First-principles data

rutile ZnF2 [P42/mnm], (001) surface, 6.3 Å film by PBE => surface energy 0.54 J/m²
Ti$_2$AuCu [P4mm] by PBEsol => lowest optical phonon at the zone centre (negative if imaginary) 139.3 cm⁻¹
VSn$_2$S$_2$Se$_4$ [C2/m] by PBE+D3(BJ) => net magnetic moment 0.12 μB per atom
BaScGeSi, thin (010)-oriented layer, slab thickness of about 8 Å, surface indexed in the ordered cell by PW91 => density of states within about 0.2 eV of the Fermi level 0.952 states/eV per atom
ordered W$_{0.5}$Mo$_{0.5}$Se$_2$ [Pmmn] by r²SCAN+rVV10 (remark: doubtful: it includes the strain energy of another functional's geometry) => formation energy -0.67 eV per atom
NiTi, thin (010)-oriented layer, ~10 Å thick, outermost Ni replaced by Pt by PBEsol => density of states within about 0.2 eV of the Fermi level 1.181 states/eV per atom
ZnSiO3 [C2/m] by PBE => shortest distance between two atoms 1.752 Å
WTaGe$_2$Si$_2$ [F222] by WC => density of states within about 0.4 eV of the Fermi level 0.366 states/eV per atom